Computed values

compound  symmetry  theory  result  lab value
CoCuGa3  P4mm  DFT-r2SCAN  compression modulus 122 GPa  -
ScY2B4N  P63/mmc, #194  DFT-r2SCAN  net magnetic moment μ 0.00 Bohr magnetons per atom  -
lithium beryllium hydride Li2Be5H12  I-4, #82  DFT-PBE  ΔE_f -0.12 eV/atom  -
Ni6GeBi3S4  Cm, #8  r2SCAN+rVV10  calculated density 8.19 g/cc; cohesive energy (E_coh) 4.16 eV/atom; electronic DOS g(E_F) 0.331 per eV per atom  -
Al2H3P3O12  P1, #1  DD-r2SCANH  excess of the smallest direct bandgap over the fundamental bandgap at the DD-r2SCANH level 0.00 eV  -
niobium vanadium oxide NbV3O6  R3, #146  r2SCAN+U  energy above the lowest-energy combination of other phases -36 meV atom⁻¹  -
Yb2O2S  P-3m1  DFT-r2SCAN  calculated density 8.75 g/cc; energy above the lowest-energy combination of other phases -67 meV atom⁻¹; cohesive energy (E_coh) 5.61 eV/atom  density = 8.69 g/cm³ (X-ray)
ordered Ni2Al2Ge0.5Si0.5  P3m1, #156  DFT-r2SCAN  average volume per atom 13.2 A^3/atom  -